Formula & Symmetry & System & Method & Remark & Result \\
\hline
3C-silicon carbide & - & Al–C complex (Al_Si–C_Si), lowest-energy configuration for each charge state & HSE06 & not checked against measurements & relaxation volume (charge state +1, electron reservoir at the VBM) -2.8 Å^3; relaxation volume at charge +1, Fermi level at the bottom of the conduction band -3.2 Å^3; min. slope of formation energy vs. (001) biaxial tensile strain across orientational variants of the defect, q = +1, EF = VBM 47 meV/%; (dE_f/dε_∥)_max over orientations, (001) biaxial strain, tension positive, q = +1, EF = E_VBM 66 meV/%; strain sensitivity of the defect formation energy under [110] uniaxial tensile stress, signed minimum over orientations (q = +1, Fermi level at VBM) -8 meV/%; maximum strain derivative of the defect formation energy over orientations, uniaxial tension along [110], charge state +1, Fermi level at the VBM 58 meV/% \\
zincblende gallium arsenide & - & Si–Si complex (Si_As–Si_Ga), lowest-energy configuration for each charge state & DD-r²SCAN & - & V_rel (q = 0) -4.7 Å^3; strain derivative of the formation energy in charge state 0 under tensile biaxial strain in the (001) plane 25 meV/%; lowest slope of formation energy vs. tensile strain among defect orientations, uniaxial stress along [110], charge 0 11 meV/%; rate of change of the formation energy with uniaxial-stress tensile strain along [110], q = 0, highest value over orientations 13 meV/% \\
m-hafnium oxide & - & Ca–W complex (Ca_Hf–W_Hf), lowest-energy configuration for each charge state & DD-r²SCAN & not checked against measurements & relaxation volume (charge state -1, electron reservoir at the VBM) 3.4 Å^3; relaxation volume at charge -1, Fermi level at the bottom of the conduction band 2.2 Å^3 \\
alpha-alumina & - & Ca–N complex (Ca_Al–N_O), lowest-energy configuration for each charge state & HSE06 & the pair may not be bound; not checked against measurements & relaxation volume (charge state -2, electron reservoir at the VBM) 17.0 Å^3; relaxation volume at charge -2, Fermi level at the bottom of the conduction band 0.6 Å^3; ∂E^f/∂ε_biax, (001) plane, tensile ε > 0, q = -2, EF = VBM -678 meV/%; strain sensitivity of the defect formation energy under [100] uniaxial tensile stress, signed minimum over orientations (q = -2, Fermi level at VBM) -241 meV/%; maximum strain derivative of the defect formation energy over orientations, uniaxial tension along [100], charge state -2, Fermi level at the VBM -234 meV/% \\
zincblende gallium phosphide & - & O–Zn complex (O_P–Zn_Ga), lowest-energy configuration for each charge state & HSE06 & not checked against measurements & V_rel (q = 0) -12.0 Å^3; strain derivative of the formation energy in charge state 0 under tensile biaxial strain in the (001) plane 75 meV/%; lowest slope of formation energy vs. tensile strain among defect orientations, uniaxial stress along [110], charge 0 9 meV/%; rate of change of the formation energy with uniaxial-stress tensile strain along [110], q = 0, highest value over orientations 64 meV/% \\
zinc-blende ZnS & F-43m & interstitial As, in the lowest form on its migration path & r2SCAN & a rival form or path lies close; not checked against measurements & relaxation volume (charge state -1, electron reservoir at the VBM) 30.4 Å^3; relaxation volume at charge -1, Fermi level at the bottom of the conduction band 21.0 Å^3 \\
rocksalt zirconium nitride & Fm-3m, no. 225 & Hf atom occupying a Zr lattice site (Hf_Zr) & RPBE & not checked against measurements & Ω_rel -0.6 Å^3; formation energy sensitivity to equibiaxial tensile strain in the (001) plane, ∂E_form/∂ε 15 meV/%; ∂E_form/∂ε for [100] uniaxial loading with free lateral relaxation, tensile strain positive 6 meV/% \\
wurtzite gallium nitride & - & B–Fe complex (B_Ga–Fe_Ga), lowest-energy configuration for each charge state & r2SCAN & not checked against measurements & V_rel (q = 0) -12.4 Å^3; strain derivative of the formation energy in charge state 0 under tensile biaxial strain in the (001) plane 225 meV/%; lowest slope of formation energy vs. tensile strain among defect orientations, uniaxial stress along [100], charge 0 65 meV/%; rate of change of the formation energy with uniaxial-stress tensile strain along [100], q = 0, highest value over orientations 81 meV/% \\